DFT results

r²SCAN+rVV10 predicts that Sn2Ge2STe3 (Pm) has a lattice parameter a of 4.691 angstrom, a b of 4.147 angstrom and a lattice parameter c of 11.72 angstrom. HSE06 predicts that Sr3SSe2 (No. 164) has a lattice parameter a of 4.377 angstrom, a lattice parameter c of 10.73 angstrom, a mass density of 4.224 g/cc, a mean nearest-neighbour (NN) spacing of 3.085 angstrom and a closest atom–atom distance of 3.051 angstrom.